{"formula": "thermal AB-cycle ALD of Mo5Si3 (A = MoCl5, B = Si2H6) on Si-terminated Mo5Si3(110)", "case": "doses: 10 Pa for 2 s then 100 Pa for 10 s, with 5 s purges", "xc": "a mean-field microkinetic model on rev-vdW-DF2 (worse than guessing on published processes)", "remark": "this model missed its lab check; some by-products' volatility is assumed; no growth of Mo5Si3; that may be false, as this functional puts deposition too far uphill", "net Mo atom uptake per ALD cycle at 100 °C [atoms/nm²]": 0.00, "net Si atom uptake per ALD cycle at 100 °C [atoms/nm²]": 0.00}